First-principles data

DFT-PBE predicts that ordered Sr0.75Ca0.25Se (space group Cmmm) (biaxial ε_∥ = -2.4%, (001) plane) has a lowest optical phonon at the zone centre (negative if imaginary) of 64.21 cm⁻¹.

DFT (LDA) gives ClINi (space group R3m) an elastic constant C33 of 43.83 GPa and an elastic constant C44 of 10.87 GPa.

TPSS predicts that ordered Mg0.5Zn0.5O (space group Cm) (remark: doubtful: it includes the strain energy of another functional's geometry) has an energy relative to the Cm order with 56% unlike pairs of 0.676 meV/atom.

DFT-PBEsol predicts that InGaP2 (space group P3m1) (+3% uniaxial strain along [11-20], other dimensions held) has an energy relative to the unstrained cell of 7.625 meV/atom and a uniaxial stress, positive in tension of 3.520 GPa.